Calculated properties

- Al₃Ru₂ (I4/mmm), suspended 0.75 nm diameter [100]-oriented nanowire, periodic Al₆Ru₄ cell of 10 atoms, current parallel to the wire, at 300 K: PBEsol + non-self-consistent spin-orbit coupling on rescaled r2SCAN geometries (remark: not checked against measurements; functionals differ widely on its moments; run without spin, though it may be magnetic) Sharvin conductance 5.54 G₀, specific ballistic conductance G_b/A 0.979 ×10¹⁵ S/m², ballistic conductance per area normalized to the bulk value 1.99, conductivity relative to bulk at the same constant relaxation time 1.09